DFT results

NH₂/NH-terminated β-Si₃N₄(10-10) (4.5 NH₂/nm², 4.5 NH/nm²), etch step (*N)3Si(NH2) + HF(g) → (*N)2SiF(NH2) + *NH (HF breaking the Si-N back bond, with a neighbouring group of the surface as the proton's relay), 1.32 nm² surface cell / r2SCAN+rVV10 (remark: charges from the smooth valence density) / overall Bader (AIM) charge on the atoms of gas-phase origin with the products adsorbed on the surface -0.44 e
a-SiO₂ (4.1 Si-CH₃/nm²), O atom (bonded to C and Al, and to Si of the surface) of intact adsorbed AlMe2(OiPr), surface concentration Γ = 0.69 nm⁻² / HSE06 ΔSCF on r2SCAN+rVV10 geometries (remark: its lab check passed, but had no case like this; one small patch, and a learned potential made the glass) / O 1s binding energy (referenced to the vacuum level of the adsorbate-free surface, calibrated to one measured line) 537.93 eV / ΔBE(O 1s) vs. the substrate peak 0.65 eV
trisilylamine adsorbed on TiN(111), with a full layer of O in the places of the next N, and H on one O in three, molecular adsorption, coverage 1.08 nm⁻² / r2SCAN+rVV10 (remark: an idealized termination) / distortion energy of the surface on adsorption 0.02 eV / adsorbate distortion energy 0.11 eV / E_int between the deformed adsorbate and surface -0.80 eV / non-local dispersion part of the adsorption energy -0.43 eV
monoclinic HfO2 (space group P21/c), interstitial Mo, charge -3, spin 1/2, about C1 symmetry / PBEsol on HSE06 geometries (remark: this charge is never the stable one) / integrated spin density summed over all Hf sites 0.23 electrons / integrated spin density summed over all Mo sites 0.46 electrons / integrated spin density summed over all O sites 0.31 electrons
AlMe2Cl adsorbed on bare monoclinic WO3(001), molecular adsorption, coverage 0.92 nm⁻² / r2SCAN+rVV10 (remark: at best metastable, as a reacted form is lower in r2SCAN+rVV10) / adsorbate charge state from Bader charge analysis (net charge, electron gain negative) 0.17 e / vacuum-level change caused by the adsorbate 0.07 eV
amorphous SiBCN with 8% H (modelled as Si28B24N54C8H10), reaction Si-N + H2O → Si-OH + H-N of one molecule with one Si-N bond, at one 1.86 Å bond picked for a low transition state, with the attacked Si bonded to 3 N and 1 C, and the leaving N to 3 Si at angles of 107° and 119° to the bond / transition-state theory on r2SCAN+rVV10 (remark: not checked against measurements; the glass is a bond-switching model; this glass's gap and easiest reactions may be those of defects; may be several orders of magnitude too high; no tunnelling or back reaction) / log10 of the rate constant in s⁻¹ from the pre-reaction complex at 25 °C 10.5 / base-10 logarithm of the per-bond reaction rate in s⁻¹ under equilibrium with the gas phase (p = 1 bar, T = 25 °C) 10.5
loss of one Cl atom from adsorbed MoOCl to the surface, forming MoO* and Cl*, on Si-terminated MoSi₂(112) in the tetragonal phase / rev-vdW-DF2 / breaking Mo-Cl bond distance at the TS 3.03 angstrom / magnitude of the imaginary vibrational wavenumber at the saddle point, slab kept rigid 127 cm⁻¹ / net adsorbate charge at the transition state from Bader analysis -1.27 e / ZPE(TS) − ZPE(reactant state) -0.02 eV
Si on In's site with added H near the interface of amorphous HfO2 on amorphous In2O3, 3.1 Å into the amorphous In2O3 from interface 1 / HISS (remark: one site in one model; includes a wider rearrangement of the stack; the same calculation in HSE06 missed its lab check) / +4/+2 CTL referenced to the VBM of amorphous In₂O₃ 1.86 eV
4H-SiC (space group P63mc), interstitial F next to interstitial F, 4H polytype, charge -1, spin 1/2, about Cs symmetry, nucleus: Si with 4 C at 1.81 to 1.90 Å, 1.81 Å from the atom with the most spin, mean of 2 alike / HSE06 (remark: this charge is never the stable one) / Voronoi spin population of the atom 0.008 electrons / s contribution to the site's PAW-sphere spin magnetisation -0.003 electrons / site-projected net spin of p character (PAW sphere) -0.010 electrons / d-orbital spin population in the atom's PAW sphere 0.012 electrons
clean a-InGaZnO₄ slab, surface Zn atom (bonded to 3 O, and to P of the adsorbate; 1.6 Å below the adsorbate-free surface's top heavy atom) beside intact adsorbed PH3, surface concentration Γ = 0.86 nm⁻² / r2SCAN ΔSCF on r2SCAN+rVV10 geometries (remark: its lab check passed, but had no case like this; one small patch, and a learned potential made the glass) / ΔBE(Zn 2p3/2) vs. the substrate peak 0.56 eV / Zn 2p3/2 CLS in the initial-state approximation, relative to the substrate peak 0.75 eV / final-state term of ΔEB(Zn 2p3/2) relative to the substrate peak -0.19 eV
reaction Ru(Me-amd)(CO)* → Ru(Me-amd)* + CO* on Al-terminated RuAl(100), Me-amd: N,N'-dimethylacetamidinate / rev-vdW-DF2 (remark: this method missed its lab check) / forward barrier Ea,fwd, referenced to the adsorbed reactant 2.32 eV
wurtzite AlN, vacancy-carbon pair (V_Al–C_N), charge state -2 / r2SCAN (remark: such values missed their lab check, which had only other elements) / initial-state Al 2p core-level shift (CLS) in binding energy vs. pristine bulk, mean over 3 atoms 2.3 Å from the defect centre -1.13 eV / initial-state Al 2p core-level shift (CLS) in binding energy vs. pristine bulk, mean over 5 atoms 3.3 Å from the defect centre -1.32 eV / initial-state Al 2p core-level shift (CLS) in binding energy vs. pristine bulk, mean over 2 atoms 3.8 Å from the defect centre -1.17 eV / initial-state ΔEB(Al 2p), defective minus perfect crystal, for a single atom 3.9 Å from the defect centre (lower signed value of 2 site types there) -1.18 eV / initial-state ΔEB(Al 2p) w.r.t. perfect crystal (one atom at r = 3.9 Å from defect center, higher-valued of 2 site types at this r) -0.52 eV